Computed values

Crystal; System; Method; Remark; Mean absolute ¹¹⁵In NQCC (C_Q) for 4 sites occupied by In [MHz]; Magnitude of the ¹¹⁵In NQCC C_Q, lowest of 4 In-occupied sites [MHz]; max. absolute ¹¹⁵In QCC (C_Q, 4 In sites) [MHz]; Standard deviation (1σ) of the magnitude of the ¹¹⁵In quadrupolar coupling constant C_Q over 4 In sites [MHz]
amorphous InGaZnO4 of low density (5.53 g/cm³); "nearest metal to an H on metal at an O vacancy holding one H (charge -1; with two electrons trapped on metals)"; r²SCAN; "such values missed their lab check, which had only other elements; a learned potential made the glass; some sites may ionize in a larger cell; some sites aren't minima in HSE06; most sites are probably less stable than at charge +1"; 323; 214; 594; 181